crystal  case  functional  result
gaseous Pt(O2CH)2  name: bis(formato)platinum  ωB97M-V//ωB97X-D3(BJ)  cation energy change on optimisation from the neutral molecule's geometry -0.19 eV; E(anion, rearranged minimum) − E(anion, neutral geometry) -1.39 eV
gaseous CuH(vtms)  name: hydrido(vinyltrimethylsilane)copper  ωB97M-V//ωB97X-D3(BJ)  E(cation//rearranged cation) − E(cation//neutral) -0.89 eV
gaseous NiF2  name: nickel difluoride  ωB97M-V//ωB97X-D3(BJ)  cation energy change on optimisation from the neutral molecule's geometry -0.24 eV; energy change of the anion on relaxation from the neutral geometry -0.11 eV
gaseous AlH(NH3)  name: amminehydridoaluminium  ωB97M-V//ωB97X-D3(BJ)  cation energy change on optimisation from the neutral molecule's geometry -0.30 eV